Computed values

formula, symmetry, system, experiment, method, remark, surface energy [J/m2]
tetragonal Mo2Ti2CN, #119, "(100)-oriented surface, 4.2 Å film", -, RPBE, doubtful: it includes the strain energy of another functional's geometry, 1.71
tetragonal Al2NiTa, #119, "(100)-oriented surface, 5.6 Å film", -, DFT (PBE), doubtful: it includes the strain energy of another functional's geometry, 1.95
Zr2Pt2GeSi, R3m, "(11-20) surface, 6.5 Å film", -, PET-OMat-S+D3(BJ) (machine-learned potential), -, 2.30
BaCuP, P63/mmc, "(11-20) surface, 6.1 Å film", -, DFT (PBE), doubtful: it includes the strain energy of another functional's geometry, 0.80
BaLa2HfO6, P21/c, "(001) surface, 17.4 Å film", -, DFT (PBEsol), -, 1.04
face-centered cubic platinum, -, "(111)-oriented surface, 11.5 Å film", Pt (Fm-3m): mean surface energy 2.28 J/m² (polycrystal), PET-OMAD-S (machine-learned potential), -, 1.59
tetragonal AlLaCaO4, #107, "(100)-oriented surface, 7.4 Å film", -, MACE-MPA-0 (machine-learned potential), -, 1.17
CuAl4, Immm, "(010) surface, 7.7 Å film", -, PET-MAD-S 1.6 (machine-learned potential), -, 1.25
hexagonal gallium phosphide, -, "(11-20)-oriented surface, 3.8 Å film", "GaP (zinc-blende, F-43m): surface energy 1.9 J/m² ((110) face)", WC, -, 0.66
hexagonal AlScY2O6, #187, "(11-20)-oriented surface, 3.5 Å film", -, DFT (PBEsol), -, 1.04
body-centered cubic vanadium, -, "(110)-oriented surface, 12.7 Å film", "V (bcc, Im-3m): mean surface energy 2.5 J/m²", r2SCAN meta-GGA, doubtful: it includes the strain energy of another functional's geometry, 2.60
tetragonal rutile tin dioxide, -, "(100)-oriented surface, 7.2 Å film", -, DFT (PBEsol), -, 1.29